DFT results

[r²SCAN] Sr2Ni4InGe3 [P-4m2]: enthalpy of formation = -0.42 eV per atom
[r2SCAN shifted to the HSE06 gap] yttrium indium oxide [P63/mmc, #194]: n(0) = 1.93, optical permittivity ε_opt = 3.73, index of refraction n for 589 nm light = 1.97, double refraction at long wavelengths = 0.022, optical anisotropy Δn (589 nm) = 0.018, Abbe value = 29
[r²SCAN] V2MoRu5 [Fmm2, #42]: stiffness coefficient c44 = 30.6 GPa, stiffness coefficient c55 = 104 GPa, stiffness coefficient c66 = 111 GPa
[r²SCAN] Y2Pd4CuSb3 [P-4m2, #115]: nearest-neighbour bond length d(Pd–Sb) = 2.53 Å, nearest-neighbour bond length d(Pd–Cu) = 2.58 Å, nearest-neighbour bond length d(Y–Sb) = 3.30 Å
[r²SCAN] HfZr2Fe9 [R-3m] (remark: metallic, and in good metals electrons carry most of the heat): bulk modulus divided by modulus of rigidity = 1.80, longitudinal wave velocity = 5.68 km s⁻¹, transverse wave speed cT = 3.21 km s⁻¹, average elastic wave velocity vm = 3.57 km s⁻¹, ΘD = 439 K, minimum lattice contribution to the thermal conductivity = 1.1 W/(m K)
[r²SCAN] Sr3AuSn3 [C2/m]: stiffness coefficient c11 = 75.1 GPa, stiffness coefficient c12 = 23.1 GPa, stiffness coefficient c13 = 17.3 GPa, stiffness coefficient c22 = 86.4 GPa, stiffness coefficient c23 = 27.9 GPa, stiffness coefficient c33 = 77.6 GPa
[r²SCAN] Ag3Au2Ga [Pmm2, #25]: Vzz at the Ga nucleus = 1.84 ×10²¹ V/m², EFG asymmetry (Ga) = 0.17, absolute value of eQV_zz/h at the gallium nucleus = 7.61 MHz, frequency of the uppermost Ga NQR line = 3.82 MHz
[r²SCAN] Rh2NbIn [I4/mmm, #139]: 450 nm reflectance = 56 %, 550 nm reflectance = 53 %, 633 nm reflectance = 53 %, 650 nm reflectance = 53 %
[r²SCAN] NiAlSi [Pnma, #62]: ε2 at 0.5 eV excluding the intraband (Drude) term = 60, ε2 at 0.75 eV excluding the intraband (Drude) term = 25, ε2 at 1 eV excluding the intraband (Drude) term = 9.8, ε2 at 1.25 eV excluding the intraband (Drude) term = 5.1, ε2 at 1.5 eV excluding the intraband (Drude) term = 3.6, ε2 at 2 eV excluding the intraband (Drude) term = 4.7
[r²SCAN] ZrZnIn [C2/m, #12]: ε1 at 633 nm = 2.4, ε2 at 633 nm = 16
[r²SCAN] Cr2Rh3Ir3 [P-6m2, #187]: magnitude of ms(Cr) with SOC = 2.30 μ_B, magnitude of ms(Rh) with SOC = 0.20 μ_B, magnitude of ms(Ir) with SOC = 0.17 μ_B, net spin moment μS from a spin-orbit calculation = 1.29 μB per formula unit
[r²SCAN] TaFeIrPt [Pmmm, #47]: magnitude of ms(Ta) with SOC = 0.39 μ_B, magnitude of ms(Fe) with SOC = 2.61 μ_B, net spin moment μS from a spin-orbit calculation = 1.99 μB per formula unit
[HSE] Na4LiReO6 [C2/m, #12]: theoretical smallest direct gap = 3.58 eV, theoretical energy gap including spin-orbit interaction = 3.51 eV, theoretical lowest direct bandgap including spin-orbit interaction = 3.51 eV
[r2SCAN+rVV10] Sn3Te2S2 [C2/m, #12] (remark: metallic, and in good metals electrons carry most of the heat): bulk modulus divided by modulus of rigidity = 2.08, longitudinal wave velocity = 3.26 km s⁻¹, transverse wave speed cT = 1.77 km s⁻¹, average elastic wave velocity vm = 1.97 km s⁻¹, ΘD = 192 K, minimum lattice contribution to the thermal conductivity = 0.40 W/(m K)
[r²SCAN] Sc3IrCu2 [P-3m1, #164]: bare Drude plasma energy = 4.15 eV, smallest principal Drude plasma energy ħω_p = 3.94 eV, lowest plasmon frequency = 13.27 eV, plasmonic figure of merit −ε′/ε″ at 633 nm = 0.04, αs (opaque sample) = 43 %, daylight transmission at 10 nm thickness = 41 %
[r2SCAN+U] MgVO3 [Cmcm]: me* (DOS) = 8.1 m₀, effective density of states for electrons at room temperature = 5.8e+20 per cm³, splitting between the lowest CB and the next like-spin CB = 0.10 eV, hole density-of-states effective mass = 36 m₀, effective DOS Nv (T = 300 K) = 5.3e+21 per cm³, separation of the two highest valence bands in the VBM spin channel = 0.00 eV
[r2SCAN + SOC] C18H16Br2N4 [P21/c, #14]: spin splitting of the valence band = 0.00 meV, valence-band spin-splitting coefficient α = 0.00 eV Å, SOC-induced conduction-band spin splitting = 0.00 meV, CB spin-splitting coefficient α = 0.00 eV Å
[r²SCAN] CsV3O6(TeO3)2 [P63, #173]: theoretical smallest direct gap = 2.93 eV, theoretical energy gap including spin-orbit interaction = 2.91 eV
[r²SCAN] Zr2Au6Zn [C2/m, #12]: G = 36.5 GPa, Young's modulus E = 101 GPa, lateral contraction ratio ν = 0.39, density = 14.5 g cm⁻³, bulk modulus (K) = 145 GPa, A^U = 3.2
[r2SCAN+rVV10] C10H21Cl2N3OPt [P-1, #2]: average Bader volume per N atom = 9.8 Å³, average Bader volume per H atom = 6.2 Å³, average Bader volume per Pt atom = 20.9 Å³, average Bader volume per C atom = 7.7 Å³, average Bader volume per O atom = 17.9 Å³, average Bader volume per Cl atom = 30.6 Å³
[r²SCAN] YbNi2Si2 [I4/mmm, #139]: volume = 14.7 Å³/atom
[r²SCAN] Ca2CePuN4 [P2/m, #10]: Ce magnetic moment = 0.11 μ_B, Pu magnetic moment = 3.67 μ_B
[r2SCAN+rVV10] Sr3Ag2Bi3 [Cmcm]: bare Drude plasma energy = 1.96 eV, smallest principal Drude plasma energy ħω_p = 1.77 eV, lowest plasmon frequency = 11.45 eV, αs (opaque sample) = 59 %, daylight transmission at 10 nm thickness = 31 %, bandwidth of hyperbolic dispersion = 0.00 eV
[r2SCAN shifted to the HSE06 gap] Rb2OsF8 [Imm2, #44]: refractive index along the a axis at 589 nm = 1.59, refractive index at 589 nm for light polarized along b = 1.59, c-axis refractive index at 589 nm = 1.55